{"formula": "tungstenite (S2W)", "sg": "P63/mmc, #194", "case": "-2.25% uniaxial strain along [11-20], other dimensions held", "xc": "r²SCAN+D3(BJ)", "remark": "doubtful", "electron effective mass [mₑ]": 0.50}
{"formula": "orthorhombic N2OTi2", "sg": "Cmc21, #36", "case": "+1% uniaxial strain along [100]", "xc": "LDA+U", "remark": "doubtful: the k-points may have missed a band edge, or a crossing of bands", "electron effective mass [mₑ]": 0.93}
{"formula": "monoclinic InKP2S7", "sg": "C2, #5", "case": "+3% biaxial strain in the (010) plane", "xc": "RPBE+D3", "electron effective mass [mₑ]": 1.13}
{"formula": "wurtzite AlN", "sg": "P63mc, #186", "case": "-1% uniaxial strain along [0001]", "xc": "DFT (PBEsol)", "electron effective mass [mₑ]": 0.30}
{"formula": "rhombohedral ordered In0.2Al0.8Sb", "sg": "R3m, #160", "case": "at 2 GPa", "xc": "DFT (PBEsol)", "remark": "doubtful: two programs disagree under PBEsol", "electron effective mass [mₑ]": 0.33}
{"formula": "perovskite KO3Ta", "case": "-3% biaxial strain in the (001) plane, other dimensions held", "xc": "DFT (PBEsol)", "electron effective mass [mₑ]": 0.37, "measured": "unstrained KO3Ta (perovskite, Pm-3m): electron mass = 0.8 m_e (density-of-states, Seebeck coefficient)"}
{"formula": "CaSO4", "sg": "Pmn21", "xc": "DFT (PBEsol)", "electron effective mass [mₑ]": 0.52}
{"formula": "trigonal AlAs6Ga5", "sg": "P3m1, #156", "case": "+2.4% biaxial strain in the (0001) plane", "xc": "PW91", "remark": "doubtful: the gap is so narrow that the bands may be inverted", "electron effective mass [mₑ]": 0.03}
{"formula": "cubic KNaO", "sg": "F-43m, #216", "xc": "DFT (PBEsol)", "electron effective mass [mₑ]": 0.35}
{"formula": "monoclinic ordered Hf0.5Zr0.5O2", "sg": "Pc, #7", "case": "+1.6% biaxial strain in the (001) plane, other dimensions held", "xc": "r2SCAN meta-GGA", "electron effective mass [mₑ]": 2.12}
{"formula": "tetragonal AlCa2O6Ta", "sg": "I4/m, #87", "xc": "RPBE", "electron effective mass [mₑ]": 1.26}
{"formula": "monoclinic LuNbO4", "sg": "P21, #4", "xc": "SCAN", "electron effective mass [mₑ]": 1.97}
{"formula": "w-BN", "xc": "DFT (PBE)", "electron effective mass [mₑ]": 0.42}
{"formula": "monoclinic Al2Ga3InN6", "sg": "Cm, #8", "case": "+1.5% biaxial strain in the (001) plane, other dimensions held", "xc": "DFT (PBE)", "electron effective mass [mₑ]": 0.17}
{"formula": "monoclinic ordered Hf0.5Ti0.5O2", "sg": "C2/m, #12", "case": "+1.5% uniaxial strain along [010]", "xc": "DFT (PBE)", "electron effective mass [mₑ]": 0.84}
{"formula": "ZrO2", "sg": "C2/m", "xc": "DFT (PBE)", "electron effective mass [mₑ]": 2.33}
{"formula": "tetragonal KO6ScTi2", "sg": "I-42m, #121", "xc": "DFT (PBEsol)", "electron effective mass [mₑ]": 1.27}
{"formula": "rhombohedral ordered GaP0.2As0.8", "sg": "R3m, #160", "xc": "DFT (PBEsol)", "electron effective mass [mₑ]": 0.04}
{"formula": "CsNaPb2Br6", "sg": "P4/mmm", "case": "on the lattice of CsNaPb2I6", "xc": "DFT (PBEsol)", "electron effective mass [mₑ]": 0.26}
{"formula": "chalcopyrite As2CdSi", "sg": "I-42d, #122", "xc": "DFT (PBEsol)", "electron effective mass [mₑ]": 0.05}
{"formula": "orthorhombic GeO4Ti", "sg": "Cmmm, #65", "case": "on the lattice of GeSiO4", "xc": "r2SCAN meta-GGA", "electron effective mass [mₑ]": 0.74}
{"formula": "monoclinic AlNbO4", "sg": "P21/c, #14", "xc": "DFT (PBE)", "remark": "doubtful", "electron effective mass [mₑ]": 1.18}
{"formula": "monoclinic Al2GaN3", "sg": "Cm, #8", "case": "-1.5% biaxial strain in the (010) plane", "xc": "DFT (PBEsol)", "electron effective mass [mₑ]": 0.28}
{"formula": "GeSSeSn", "case": "atomically thin sheet, +2% uniaxial strain along a shortest lattice vector", "xc": "GLLB-SC", "electron effective mass [mₑ]": 0.17}
{"formula": "LaYAl2O6", "sg": "R32", "xc": "DFT-LDA", "electron effective mass [mₑ]": 1.25}
{"formula": "trigonal Al3Ga3PSb5", "sg": "P3m1, #156", "xc": "DFT (PBE)", "remark": "doubtful: the gap is so narrow that the bands may be inverted", "electron effective mass [mₑ]": 0.14}
{"formula": "monoclinic N3Na", "case": "at 1.5 GPa", "xc": "rev-vdW-DF2", "electron effective mass [mₑ]": 1.06}
{"formula": "rhombohedral GeMg2O6Si", "sg": "R3, #146", "xc": "DFT (PBE)", "electron effective mass [mₑ]": 0.37}
{"formula": "monoclinic AlIn2N5Sc2", "sg": "C2/m, #12", "case": "+1.5% uniaxial strain along [010]", "xc": "DFT (PBEsol)", "electron effective mass [mₑ]": 0.53}
{"formula": "tetragonal Ba2O6SnZr", "sg": "P4/mmm, #123", "xc": "DFT (PBE)", "electron effective mass [mₑ]": 0.39}
{"formula": "trigonal Be2MgN2", "sg": "P-3m1, #164", "xc": "WC", "electron effective mass [mₑ]": 0.49}
{"formula": "α-OPb", "xc": "LDA (VWN)", "electron effective mass [mₑ]": 0.31}